Calculated properties

Calculations on Cd₃S₂Se [P6₃mc] with vdW-DF3-opt1 (remark: doubtful: it includes the strain energy of another functional's geometry) yield a formation enthalpy of -0.67 eV atom⁻¹. Calculations on RbCu₄Bi₃ [P4/mmm] with r2SCAN+D3(BJ) (remark: doubtful: it includes the strain energy of another functional's geometry) yield a formation enthalpy of 0.09 eV atom⁻¹.